With transition-state theory on rev-vdW-DF2//r2SCAN+rVV10, we obtain for the reaction O-H* + MoF6 → O-MoF5* + HF at a full inhibitor layer of (dimethylamino)trimethylsilane (bound by SiMe3(NMe2) + H* → SiC3H9* + C2H7N; 2.8 per nm²), less one molecule per cell, on a-SiO2 with a surface OH coverage of 4.1 per nm² (A = 1.45 nm², P = 10 Pa) (remark: not checked against measurements; one patch of a glass that a learned potential made; the slab has a lower form; with estimated vibrations) a log10 of the site-normalized net reaction rate in s⁻¹ at 250 °C, with competing channels neglected of -7.6, a log10 of the site-normalized net reaction rate in s⁻¹ at 400 °C, with competing channels neglected of -6.0 and a log10 of the site-normalized net reaction rate in s⁻¹ at 550 °C, with competing channels neglected of -4.9.